Computed values

Crystal; Symmetry; System; Method; Highest PBEsol+U+V on-site magnetic moment [μB]
NaMn2F5; P-1; element: Mn; PBEsol+U+V (U and V by linear response); 4.20
LiNiF3; R3c; element: Ni; PBEsol+U+V (U and V by linear response); 1.73
Ag2TiF7; P21; element: Ag; PBEsol+U+V (U and V by linear response); 0.54
FeCl3; R-3c; element: Fe; PBEsol+U+V (U and V by linear response); 3.96
Li2MnSiO4; Pmn21; element: Mn; PBEsol+U+V (U and V by linear response); 4.09
Mg3Mn2VO6; C2; element: V; PBEsol+U+V (U and V by linear response); 4.21
KNiCrF6; F-43m; element: Ni; PBEsol+U+V (U and V by linear response); 2.42
CuNi4O5; C2/m; element: Ni; PBEsol+U+V (U and V by linear response); 1.66
Ba2Co2O5; C2/c; element: Co; PBEsol+U+V (U and V by linear response); 2.60
MnTcO3; R-3; element: Tc; PBEsol+U+V (U and V by linear response); 4.11
FeVF6; P21/c; element: Fe; PBEsol+U+V (U and V by linear response); 3.99
CrMoO4; I41md; element: Cr; PBEsol+U+V (U and V by linear response); 2.50
perovskite KVF3; -; element: V; PBEsol+U+V (U and V by linear response); 2.25
NiMn2O4; Imma; element: Mn; PBEsol+U+V (U and V by linear response); 3.97
TlFe(SO4)2; C2/m; -; PBEsol+U+V (U and V by linear response); 3.99
BaNiO2; Cmcm; element: Ni; PBEsol+U+V (U and V by linear response); 0.00